Compound  Symmetry  Case  lab value  Method  Remark  Surface energy γ [J/m^2]
wurtzite ZnO  P63mc  (10-10) surface, 5.6 Å film  -  MACE-MPA-0 (machine-learned potential)  -  0.81
ilmenite MgTiO₃  -  (0001)-oriented surface, 9.2 Å film  -  rigid-ion Morse (force field)  -  1.10
Si1 Te6 Ti2  C2/m  (010)-oriented surface, 7.3 Å film  -  PET-OMat-S (machine-learned potential)  -  0.27
In3Al2GaP3As3  Cm  (010) surface, 6.1 Å film  -  MS2  doubtful: it includes the strain energy of another functional's geometry  0.81
Mn1 W3  R3̄m  (0001)-oriented surface, 4.5 Å film  -  MACE-MPA-0 (machine-learned potential)  -  3.31
W3Mo2Si10  Fmmm  (001) surface, 11.3 Å film  -  r²SCAN  -  2.27
Al4 As3 P1  Cm  (010)-oriented surface, 9.9 Å film  -  rSCAN  doubtful: it includes the strain energy of another functional's geometry  0.80
Co1 Pd1  R3̄m  (112̄0)-oriented surface, 9.2 Å film  -  MACE-MPA-0 (machine-learned potential)  -  1.67
Ce1 O3 Sr1  P3m1  (112̄0)-oriented surface, 3.9 Å film  -  MACE-MPA-0 (machine-learned potential)  -  0.70
Pb3 S1 Se1 Te1  Imm2  (010)-oriented surface, 9.5 Å film  -  GGA-PBE  -  0.16
Au1 Cu3 Sn4  C2/m  (010)-oriented surface, 4.2 Å film  -  GGA-PBEsol  -  0.88
As2 Ga1 In1  P3m1  (112̄0)-oriented surface, 6.2 Å film  -  GGA-PBE  doubtful: it includes the strain energy of another functional's geometry  0.42
Co1 N3 Th2  Immm  (100)-oriented surface, 7.0 Å film  -  r²SCAN  doubtful: it includes the strain energy of another functional's geometry  2.02
rutile VO2  P42/mnm  (001) surface, 5.6 Å film  -  PET-OMat-S (machine-learned potential)  -  1.23
Au1 In4  C2/m  (100)-oriented surface, 12.3 Å film  -  PET-OMat-S (machine-learned potential)  -  0.35
Sr2CaF6  P-3m1  (11-20) surface, 7.9 Å film  -  PET-MAD-S 1.6+D3(BJ) (machine-learned potential)  -  0.74
rock-salt HfC  Fm-3m  (001) surface, 13.8 Å film  HfC (phase not stated): mean surface energy = 2.13 J/m² (1723 K, multiphase equilibrium)  GGA-PBEsol  -  1.96
Cd4SSeTe2  R3m  (11-20) surface, 8.8 Å film  -  GGA-PBEsol  -  0.25
Si4 Ta1 Ti1  P2₁/m  (010)-oriented surface, 5.3 Å film  -  PET-OMAD-S (machine-learned potential)  -  1.84
tetragonal LaC₂  -  (110)-oriented surface, 11.2 Å film  -  GGA-PBE  -  0.55
As1 Ga1 In1 P1  P3m1  (112̄0)-oriented surface, 8.3 Å film  -  PET-OMAD-S+D3(BJ) (machine-learned potential)  -  0.87
La1 Mg2 Ni1  Cmcm  (001)-oriented surface, 12.4 Å film  -  DFT-LDA  doubtful: it includes the strain energy of another functional's geometry  1.06
monoclinic WP₂  -  (100)-oriented surface, 7.4 Å film  -  rev-vdW-DF2  doubtful: it includes the strain energy of another functional's geometry  1.86
Pd  Fm-3m  (111) surface, 11.2 Å film  Pd (fcc, Fm-3m): mean surface energy = 2.1 J/m²  GGA-PBE  -  1.40